Computed values

Lu2Sc2Cu4O4SeS3 (space group I4mm); PBEsol (remark: doubtful: the cell and its end members may not have kept one structure); formation energy referenced to the P4mm phases of LuScCu2O2Se2 and LuScCu2O2S2: 4.507 meV per atom